At the PBEsol level, AgAlO2 (P63/mmc) shows a lowest optical phonon frequency at Γ (imaginary shown as negative) of 48.59 cm⁻¹, a Tr(κ_L)/3 at 300 K of 41.97 W/m·K, a lattice thermal conductivity perpendicular to the c axis at 300 K of 45.03 W/m·K, a c-axis component of the lattice thermal conductivity tensor at 300 K of 35.84 W/m·K and an average κ_L at 300 K (isotopically pure) of 42.49 W/m·K.